{"formula": "In10 N1 P1", "sg": "No. 10", "xc": "r2SCAN meta-GGA", "V/N [Å^3/atom]": 24}